Computed values

Task: estimate the one-shot HSE06 on r2SCAN+rVV10 orbitals and geometries result for a T-phase (P42/nmc) Hf0.5Zr0.5O2 (101) film with 6 layers of metal ions and vacuum on both sides (indexed on a 3.6 × 3.6 × 5.2 Å cell, Hf and Zr in alternate planes, bare, doped with 2 La for Hf and 1 O vacancy per 45 Å² cell, dopants in the middle layers) (remark: not checked against measurements; includes the doped film's leaving its phase).
Answer: energy to incorporate lanthanum from hexagonal La2O3 while expelling monoclinic HfO2 -0.599 eV per La